{"compound": "Au(NO3)2(H2O)2⁺ (aq)", "system": "square planar, singlet, ligand bound by 2 O; ligand, in any protonation state: nitrate", "method": "B3LYP-D4/C-PCM with no outer waters", "Au–O(ligand) bond length [Å]": 1.989, "Au–OH2 bond length [Å]": 2.046}